Computed values

## Ti2GaAl (P4/mmm), (110) surface, 4.0 Å film
DFT (PBEsol) results
DOS near E<sub>F</sub> (about ±0.2 eV): 2.130 states/eV per atom

## NiCo<sub>2</sub>Ti<sub>3</sub>Si<sub>3</sub>(1 1 0) surface (Amm2), d<sub>slab</sub> = 5.2 Å
DFT (PBE) results
DOS near E<sub>F</sub> (about ±0.2 eV): 0.982 states/eV per atom

## α-TiCl<sub>3</sub>, 2D slab, 1-layer
WC results
DOS near E<sub>F</sub> (about ±0.2 eV): 0.678 states/eV per atom
spin polarization near E<sub>F</sub>: 99.95 %
largest atomic spin magnetic moment: 0.800 μ_B

## MoHfCN(11-20) surface (P3m1), d<sub>slab</sub> = 8.9 Å
DFT-LDA results
DOS near E<sub>F</sub> (about ±0.2 eV): 0.590 states/eV per atom

## In, (111) film, about 10 Å thick, with Sr for the outermost In
DFT-LDA results
remark: doubtful
DOS near E<sub>F</sub> (about ±0.2 eV): 0.810 states/eV per atom

## Ag2NiSn (P4/nmm)
DFT (PBEsol) results
DOS near E<sub>F</sub> (about ±0.2 eV): 0.416 states/eV per atom

## pyrite-type IrO<sub>2</sub>(0 0 1) surface, d<sub>slab</sub> = 4.9 Å
revPBE results
DOS near E<sub>F</sub> (about ±0.2 eV): 0.807 states/eV per atom

## orthorhombic PtSi(0 0 1) surface (Pnma), d<sub>slab</sub> = 14.8 Å
DFT (PBEsol) results
DOS near E<sub>F</sub> (about ±0.2 eV): 0.350 states/eV per atom

## Ti3CN2 (Immm), (010) surface, 6.3 Å film
DFT-LDA results
DOS near E<sub>F</sub> (about ±0.2 eV): 0.306 states/eV per atom

## ZnAl (R-3m), (11-20) surface, 8.6 Å film
DFT (PBE) results
remark: doubtful: the k-mesh, or the interpolation on it, may be too coarse
DOS near E<sub>F</sub> (about ±0.2 eV): 0.340 states/eV per atom

## CuAl3 (P-3m1), (10-10) surface, 9.7 Å film
rSCAN results
DOS near E<sub>F</sub> (about ±0.2 eV): 0.299 states/eV per atom

## TiSnS2Se2 (P2/m)
PW91 results
DOS near E<sub>F</sub> (about ±0.2 eV): 0.251 states/eV per atom

## Sn (Fm-3m), (111) surface, 5.6 Å film
DFT (PBEsol) results
DOS near E<sub>F</sub> (about ±0.2 eV): 0.396 states/eV per atom

## AlCu (Pmmn), (001) surface, 10.3 Å film
DFT (PBE) results
DOS near E<sub>F</sub> (about ±0.2 eV): 0.357 states/eV per atom

## NiAs-type CrTe(10-10) surface (P6<sub>3</sub>/mmc), d<sub>slab</sub> = 7.0 Å
DFT-LDA results
DOS near E<sub>F</sub> (about ±0.2 eV): 0.457 states/eV per atom
spin polarization near E<sub>F</sub>: 29.39 %
largest atomic spin magnetic moment: 4.118 μ_B

## CoPtFeMn(1 1 0) surface (P4mm), d<sub>slab</sub> = 4.0 Å
DFT (PBEsol) results
DOS near E<sub>F</sub> (about ±0.2 eV): 0.651 states/eV per atom
spin polarization near E<sub>F</sub>: -22.54 %
largest atomic spin magnetic moment: 3.579 μ_B